Computed values

* amorphous Si66Al23B11 oxide: r²SCAN (remark: a learned potential made the glass) low-frequency dielectric constant 4.45
* amorphous La$_{2}$O$_{3}$-SiO$_{2}$ (molar ratio 78.6:21.4): r²SCAN (remark: a learned potential made the glass) low-frequency dielectric constant 23.7
* amorphous B$_{0.5}$Si$_{0.5}$O$_{0.7}$N$_{0.7}$: r²SCAN (remark: a learned potential made the glass) low-frequency dielectric constant 5.26
* amorphous Ge$_{50}$Se$_{50}$: r²SCAN (remark: a learned potential made the glass) low-frequency dielectric constant 20.0